Computed values

Compound & Symmetry & Case & Theory & Theoretical band gap [eV] \\
\hline
TiNH & F$\bar{4}$3m, no. 216 & at the lattice parameters of ZrNH & MN15 & 2.82 \\
lithium tetraselenophosphate & I$\bar{4}$2m, no. 121 & - & HISS & 3.48 \\
Ti2TaPd3Ge3 & Amm2 & - & HSE06 & 0.00 \\
Mg3BN3 & P63/mmc & -3% biaxial strain in the (0001) plane, other dimensions held & TASK & 3.22 \\